{"compound": "bare Ge(100), with buckled dimers (p(2×2))", "system": "band of the antisymmetric N-C stretch of CH3 bonded to N (mixed with the rock of CH3 bonded to N; the higher in wavenumber of 2 such; 4 modes per cell) at the reacting site after the step Hf(NMe2)4 → Hf(NMe2)3* + NMe2*, 1.3 nm² cell", "method": "PBEsol", "remark": "not checked against measurements; another conformer than in r2SCAN+rVV10; the product may have lower forms; rough, from few k-points", "infrared intensity (per cell, summed over both in-plane directions) [km/mol]": 410}
{"compound": "reaction IrCp(CO)2* → Ir(CO)2* + (Cp)* on Ir(211) precovered with 7.7 CO per nm²", "system": "periodic surface cell of 1.82 square nanometres", "method": "r²SCAN+rVV10//rev-vdW-DF2", "remark": "the same calculation in rev-vdW-DF2 missed its lab check on clean surfaces' barriers; the saddle has no imaginary mode on a rigid slab; the clean surface's value is doubtful", "energy of the transition state less that on the clean surface, both relative to the gas [eV]": 1.99}
{"compound": "zinc-blende gallium phosphide", "system": "Ag replacing Ga (Ag_Ga), charge -2, atom: Ga with 4 P at 2.30 to 2.38 Å, 3.8 Å from the defect", "method": "r2SCAN", "Bader charge of Ga (ground state) [e]": 0.79, "change in the Bader charge of Ga (from the perfect crystal) [e]": -0.01}
{"compound": "V_O near an interface of the Al-doped HfO₂/SiO₂/Si(001) stack", "system": "0.8 Å into the amorphous SiO2 from interface 2, the first interface of SiO2 with HfO2, total charge 0, reaction: Si-Si + a free H atom → Si• + H-Si, or a bridge of H", "method": "r2SCAN", "remark": "one path at one site in one model; may include a change elsewhere in the stack; the start is hardly a minimum; not checked against measurements", "energy of the initial state relative to the neutral site alone and a free H atom [eV]": -0.02}
{"compound": "beta-gallium oxide", "space_group": "C2/m, No. 12", "system": "native Ga interstitial adjacent to Mg replacing Ga (Gaᵢ–Mg_Ga), charge +1, spin 1/2, on the Ga site with 6 O at a mean 2.00 Å, about C1 symmetry, nucleus: Ga with 4 O at 1.82 to 2.02 Å and 1 Ga at 2.48 Å, part of the defect, 2.48 Å from the atom with the most spin", "method": "HSE06", "remark": "this charge is never the stable one; the isotropic part lacks core polarization", "principal ⁶⁹Ga hyperfine value (smallest in size) [MHz]": 701, "principal ⁶⁹Ga hyperfine value (middle in size) [MHz]": 708, "principal ⁶⁹Ga hyperfine value (largest in size) [MHz]": 846}
{"compound": "In-Ga-O in the amorphous phase (In:Ga at. ratio 3:1)", "system": "O atom (neighbours Ga at 1.97 Å (which has 5 O), In at 2.24 Å (4 O), In at 2.24 Å (6 O), In at 2.28 Å (5 O); 2.61 Å from the defect) at an O vacancy (charge 0; the missing O was bonded to 3 In and 1 Ga; nearest metals In at 1.7 Å, In at 2.0 Å, Ga at 2.4 Å, In at 2.7 Å and In at 3.6 Å), broadening of 1 eV, energy axis shifted so the ZnO peak matches experiment", "method": "LAK with a full core hole on r²SCAN geometries", "remark": "not checked against measurements; a learned potential made the glass", "peak cross-section of the O K-edge absorption (1st of 2 peaks) [Mb]": 1.26, "peak cross-section of the O K-edge absorption (2nd of 2 peaks) [Mb]": 0.53}
{"compound": "amorphous In-Zn oxide (In:Zn = 1:3)", "system": "H atom (neighbours In at 1.73 Å (which has 5 O), Zn at 1.73 Å (3 O); nearest O at 2.23 and 2.53 Å) at an O vacancy with one H 3.4 Å away (charge -1; as H on metal; the missing O was bonded to 3 In and 1 Zn; the metals nearest to the vacant site are In at 1.7 Å, Zn at 2.0 Å, Zn at 2.2 Å, Zn at 2.7 Å and Zn at 3.0 Å)", "method": "LAK on r²SCAN geometries", "remark": "such values missed their lab check, which had only other elements; a learned potential made the glass; it may ionize in a larger cell; metals trap two of the electrons, and in HSE06 such forms are almost never as stable as charge +1", "quadrupole coupling C_Q of ²H [MHz]": 0.085, "field-gradient asymmetry η": 0.18}
{"compound": "tetragonal (P42/nmc) HfO2 with Al on 6.25% of the cation sites and W on 3.12% of the cation sites", "system": "stress-free, one quasi-random Hf29Al2WO64 cell", "method": "HSE06 on r²SCAN+rVV10 geometries", "remark": "not checked against measurements; the tetragonal cell is distorted, and is tetragonal only on average", "highest filled level relative to the polar Pca21 phase's (aligned at the anions) [eV]": -0.13, "lowest empty level relative to the polar Pca21 phase's (aligned at the anions) [eV]": 0.11}